Computed values

A 2D sheet of HfZrN₂Br₂ (+3% uniaxial strain in its plane, at right angles to a shortest lattice vector) was studied in GGA-PBEsol, where its hole mass (harmonic mean over directions) equals 1.296 m_e, its energy relative to the unstrained cell equals 6.832 meV/atom and its uniaxial stress, positive in tension equals 3.967 N/m. Within PBE0, TlInTe₅ (No. 82) (I-4 order with 33% unlike pairs) (remark: doubtful: it includes the strain energy of another functional's geometry) is found to have an energy relative to the I-4 order with 100% unlike pairs of 0.538 meV/atom. SnSi2CGe2 (P3m1) (+2% biaxial strain in the (0001) plane) was studied in r2SCAN+SOC, where its energy relative to the unstrained cell equals 10.55 meV/atom and its mean in-plane stress, positive in tension equals 4.183 GPa. RbN₂ (No. 139) (-0.75% biaxial strain in the (100) plane) was studied in GGA-PBEsol, where its lowest optical phonon at the zone centre (negative if imaginary) equals 163.5 cm⁻¹. Within HSE06@PBE, PbAs₂O₆ (No. 162) is found to have a theoretical band gap of 3.41 eV. Within HSE, TiSnS₄ (No. 156) (at 1.5 GPa) is found to have a theoretical smallest direct gap of 1.285 eV. As measured, AlP (F-43m) has a bulk modulus of 95 GPa. cubic aluminum phosphide was studied in RPBE, where its bulk modulus equals 79 GPa. NbTi3O8 (P2/m) (+1% biaxial strain in the (010) plane) was studied in SevenNet-l3i5 (machine-learned potential), where its energy relative to the unstrained cell equals 2.199 meV/atom and its mean in-plane stress, positive in tension equals 3.134 GPa.